Simulation summary

Nb5Mo3 (Pmm2) by PBEsol → electronic density of states near the Fermi level (within about 0.2 eV) 0.726 states/eV per atom, arithmetic mean of the Voigt and Reuss shear moduli 77.98 GPa, isotropic Young's modulus in the Voigt–Reuss–Hill (VRH) scheme 208.9 GPa, Poisson's ratio (Voigt–Reuss–Hill average) 0.340, polycrystalline longitudinal sound velocity 5.838 km/s, polycrystalline transverse sound velocity 2.876 km/s